monoclinic GaKSe₂ (space group No. 15), under biaxial strain of +2.4% in the (001) plane, other dimensions fixed by r²SCAN → static relative permittivity 8
Lu2Sc3AgSe8 (space group R3m) by DD-RSH-CAM+SOC → calculated electronic band gap 2.6 eV